DFT results

- 4H-CSi, S_C–V_Si center, 4H polytype, charge +1, spin 3/2, on the hexagonal site of Si and the quasi-cubic site of C, about Cs symmetry: PBEsol on HSE06 geometries (remark: a state with opposed spins is lower; the ground state is unsure) total carbon spin population 2.63 electrons, total sulfur spin population 0.12 electrons, total silicon spin population 0.25 electrons
- diamond (C), Mg_C–C_i center, charge -1, spin 1/2, about Cs symmetry: r²SCAN on HSE06 geometries total carbon spin population 1.00 electrons, total magnesium spin population 0.00 electrons